crystal, space group, system, theory, result
ZrSi5C6, "P31m, #157", -, HSE06@PBE, "theoretical direct gap Eg,dir 2.345 eV"
Ta2NbCN2, "Pm, #6", +1.5% axial strain in the [010] direction, DFT-PBEsol, DOS within ~0.2 eV of EF 0.223 states/eV per atom
Ga4TeSe2S, "Cm, #8", -, DFT (LDA), V/N 22.0 Å^3/atom
BaNi2PAs, "P4mm, #99", "AFM, alternating (100) planes", rVV10, magnetic moment per atom 0.00 Bohr magnetons per atom